At the r²SCAN ΔSCF level, an In atom (neighbours O at 2.07, 2.08, 2.09, 2.20 and 2.23 Å; nearest metal Ga at 2.95 Å; 3.64 Å from the defect) at interstitial H (charge +1; as a hydroxyl; nearest metals In at 2.4 Å, In at 2.6 Å, Ga at 2.7 Å, In at 3.1 Å and In at 3.3 Å) in amorphous mixed oxide of indium, gallium and zinc in the atomic proportions 2:2:1 (remark: not checked against measurements; a learned potential made the glass; includes a lasting rearrangement of the glass; without the cell's charged background, about 0.2 eV higher per unit of positive charge) shows a core-level In 3d binding-energy shift (relative to its element's mean in the defect-free film) of 0.17 eV. At the harmonic transition-state theory on rev-vdW-DF2 level, the reaction SiHCl* → SiCl* + H* on Si-terminated tetragonal MoSi2(112) (remark: this method missed its lab check on barriers; the barrier may be too low, as DFT didn't follow the whole path) shows a log10 of the forward rate constant in s⁻¹ (200 °C) of 6.9, a log10 of the forward rate constant in s⁻¹ (300 °C) of 7.9 and a log10 of the forward rate constant in s⁻¹ (400 °C) of 8.7. According to HSE06+rVV10 on r²SCAN+rVV10 geometries, single lead adatom on suspended monolayer MoTe2 (1H polytype) without defects (remark: not checked against measurements) has a barrier to pass through the sheet from where it lands of 2.82 eV. At the r2SCAN meta-GGA level, an O atom (neighbours Ga at 2.01 Å (which has 5 O), In at 2.11 Å (5 O), In at 2.17 Å (6 O); 2.05 Å from the defect) at an O vacancy (charge +2; the missing O was bonded to 3 In and 1 Ga; nearest metals In at 2.0 Å, In at 2.2 Å, Ga at 2.8 Å, In at 2.8 Å and In at 3.5 Å) in amorphous InGaZnO4 (cooled at 270 K/ps) (remark: such values missed their lab check; a learned potential made the glass; the structure isn't a minimum in HSE06; includes a lasting rearrangement of the glass) shows a quadrupole coupling C_Q of ¹⁷O of 7.14 MHz and a field-gradient asymmetry η of 0.09.